Calculated properties

We ran r2SCAN on HSE06 geometries on $\mathrm{S_{P}}$–$\mathrm{O_{P}}$ in zinc-blende gallium(III) phosphide (charge +1, spin 1/2, about Cs symmetry, nucleus: S with 4 Ga at 2.42 to 2.46 Å, part of the defect, 2.46 Å from the atom with the most spin) (remark: this charge is never the stable one; the isotropic part lacks core polarization) and found that its isotropic ³³S hyperfine constant is 27.8 MHz and its b(³³S) [A∥ = a + 2b] is 4.18 MHz.